Mg5ZnO6 (#164)
functional: r2SCAN
calculated lowest direct band-gap energy E_dir: 4.514 eV

PtNiSi2 (#31), uniaxial [100] strain of +2%
functional: PBEsol
electronic density of states near the Fermi level (within about 0.2 eV): 0.268 states/eV per atom
strain energy E_s: 2.039 meV/atom
σ (uniaxial, tension positive): 2.551 GPa

Hg3S2Te (#5), P1 atomic arrangement with 13% mixed pairs
functional: LDA
E_rel (reference: C2 ordering, 27% unlike pairs): -4.718 meV/atom

ordered Sn0.125Si0.875 (#215)
functional: LDA
Vickers hardness H_V from an empirical formula: 8.251 GPa
polycrystalline P-wave velocity: 7.200 km/s
shear sound speed (polycrystalline): 4.207 km/s
θ_D from the mean sound velocity: 501.9 K